DFT (LDA) run on Hf₀.₅Zr₀.₅O₂ in the tetragonal P42/nmc structure with Sc replacing 6.25% of the cations, charge-balanced by vacancies on 1.56% of the O sites, on a (001) polar-phase template at -2% epitaxial strain, in its own energetically favored orientation, one Hf₁₅Zr₁₅Sc₂O₆₃ quasirandom configuration (remark: the same calculation in r2SCAN+rVV10 missed its lab check) finished: ΔE vs. polar Pca21 film = 4.6 meV per formula unit
DFT-r2SCAN run on amorphous In-Ga oxide (In:Ga = 3:1), In atom (bonded to 5 O; to 6 O without the defect; 2.28 Å from the defect) at an O vacancy (charge +2; the missing O was bonded to 3 In; nearest metals In at 2.3 Å, In at 2.5 Å, In at 2.6 Å, In at 2.6 Å and Ga at 3.5 Å) (remark: such values missed their lab check, which had only other elements; a learned potential made the glass) finished: indium-115 quadrupolar coupling C_Q = -194 MHz, electric field gradient asymmetry parameter = 0.79
DD-r2SCAN run on zircon-type HfSiO₄, hydrogen interstitial defect adjacent to an oxygen vacancy, charge-state-specific ground-state geometry (remark: not checked against measurements) finished: relaxation volume (charge state -3, electron reservoir at the VBM) = 4.8 Å3, defect relaxation volume in charge state -3 at E_F = E_CBM = -6.8 Å3, dΔE_f/dε for (001) in-plane biaxial strain (positive in tension), q = -3, ε_F = 0 at the VBM = -19 meV/%, lowest slope of formation energy vs. tensile strain among defect orientations, uniaxial stress along [100], charge -3, Fermi level at the valence band maximum = -45 meV/%, maximum strain derivative of the defect formation energy over orientations, uniaxial tension along [100], charge state -3, Fermi level at the VBM = 27 meV/%
a collision-limit estimate on ωB97M(2)//PBE0-D3(BJ) run on gas-phase reaction Al(SiMe3)Cl2 → AlCl2 + SiMe3 (remark: not checked against measurements) finished: log10(k∞,max/s⁻¹) at 200 °C = -14.7, log10(k∞,max/s⁻¹) at 300 °C = -8.9, log10(k∞,max/s⁻¹) at 400 °C = -4.8
RPBE//r2SCAN+rVV10 run on OH-terminated α-cristobalite SiO₂(101), 4.9 single SiOH/nm², reaction O-H* + SiMe3(NMe2) + NH3 → O-SiMe3* + HNMe2 + NH3 (first ligand exchange), surface cell area 1.63 nm² (remark: not checked against measurements) finished: binding energy of both co-adsorbed molecules before reaction, negative if bound = -0.25 eV, energy of the separated products relative to the separated reactants = -0.72 eV, reaction energy at the most stable site found, from separated reactants to separated products = -0.68 eV, energy of reaction from isolated reactants to adsorbed products, before any product desorbs = -1.21 eV, total desorption energy of the two gaseous products = 0.48 eV
DFT-HSE06 run on Σ13 (431)[-111] symmetric tilt grain boundary in diamond-cubic C (remark: not checked against measurements) finished: separation work = 7.86 J/m2
DFT-PBEsol run on Y3NiAl3Ge2 (P-62m), r2SCAN structure finished: specific Sharvin conductance, (0001) plane = 0.258 ×10¹⁵ S/m², specific Sharvin conductance, (10-10) plane = 0.367 ×10¹⁵ S/m², specific Sharvin conductance, (11-20) plane = 0.368 ×10¹⁵ S/m², specific Sharvin conductance, (10-11) plane = 0.321 ×10¹⁵ S/m²
r2SCAN on PBEsol geometries run on Al₃Lu (Pm-3m), lutetium atoms randomly occupying aluminum lattice sites, c = 5.8/100 per lattice site, or 8% relative to Al sites only finished: approximate relative contribution of lutetium to the PDOS at E_F = 75 %, approximate relative contribution of aluminum to the PDOS at E_F = 25 %
DFT-r2SCAN run on a-InGaZnO₄ obtained at a quenching rate of 270 K ps⁻¹, O atom (neighbours Zn at 1.93 Å (which has 4 O), Zn at 1.98 Å (5 O), Ga at 2.07 Å (6 O), In at 2.11 Å (6 O)), quenched structure 1, no defects (remark: not checked against measurements; a learned potential made the glass) finished: initial-state ΔBE(O 1s) vs. the O mean in the defect-free film = 0.64 eV
ωB97X-D3(BJ) run on gaseous Zr(MeCp)2, name: bis(methylcyclopentadienyl)zirconium finished: zero-point energy correction = 6.105 eV
a collision-limit estimate on CCSD(T)//PBE0-D3(BJ) run on gas-phase reaction MoF5Cl → MoF5 + Cl (remark: not checked against measurements) finished: log10(k∞,max/s⁻¹) at 200 °C = -2.9, log10(k∞,max/s⁻¹) at 300 °C = 0.6, log10(k∞,max/s⁻¹) at 400 °C = 3.1
r2SCAN+rVV10 run on pair of B and Sc atoms, each substituting for Al, at the 180° domain wall on the (10-10) plane of wurtzite AlN, zigzag inversion domain boundary IDB*, charge state 0, defect at fractional coordinates (0.333, 0.667, 0) and (-0.667, -0.333, 0) of the non-polar parent cell, one defect per 93 Å² of wall (remark: not checked against measurements) finished: E_bind (defect–wall, positive when attractive) = 0.191 eV, magnitude of the energy change of the defect from one domain to the other = 0.000 eV
HSE06+D3(BJ)//r2SCAN+rVV10 run on 4-atom Ti cluster on the bare AlN(10-10) surface, putative global minimum, unreacted with the surface (remark: the same calculation in r2SCAN+rVV10 missed its lab check; the program warned about an electronic state; the flat form isn't level) finished: average adatom–adatom binding energy per atom of the cluster, isolated-adatom reference (positive = attractive) = 0.34 eV, average binding energy per atom of the supported cluster, free-atom reference (positive = bound) = 3.89 eV
PBEsol ΔSCF on r2SCAN+rVV10 geometries run on bare Ir(111), surface Ir atom (bonded to 9 Ir, and to C of the adsorbate; 0.1 Å above the adsorbate-free surface's top heavy atom) beside reacted AlHMe2 (split into CH3Al (on Ir), H (on Ir) and CH3 (on Ir)), coverage 0.98 per nm² (remark: its lab check passed, but had no case like this; other products may be lower) finished: Ir 4f7/2 binding energy (referenced to the Fermi level, calibrated to one measured line) = 60.51 eV, Ir 4f7/2 binding energy shift relative to the substrate peak = -0.30 eV
ωB97M-V/SMD//B3LYP-D4 run on the first transition state in the aqueous cleavage of the Si-O bond of Si(OH)3-OTi(OH)3 (a cluster model of a silicate of Ti) by acid hydrolysis with H3O⁺, 3 further explicit waters, etchant at 1 mol/L, associative path; at this point: Si-O forms finished: WBI of the Si–O bond to the leaving group = 0.71, IAO partial charge of the central Si = 1.90 e, IAO-derived partial atomic charge on the O being displaced = -0.85 e, WBI(Si–O, forming) = 0.22
optB88-vdW//rev-vdW-DF2 run on I loss from TiI₄* to give TiI₃* and I* on Si-terminated C49-TiSi₂(021) (a axis shortest, b axis longest) (remark: this method puts whole depositions too far uphill; the surface itself rearranges) finished: ΔE_r (each adsorbed species calculated separately) = -0.51 eV